* O vacancy with added F near the amorphous La$_2$O$_3$/amorphous HfO$_2$ interface, z = 0.5 Å into amorphous HfO$_2$, with z = 0 at interface 1: HSE06 (remark: one site in one model; shallow levels aren't counted) thermodynamically stable charge state for all Fermi levels in the gap of amorphous La$_2$O$_3$ 1 e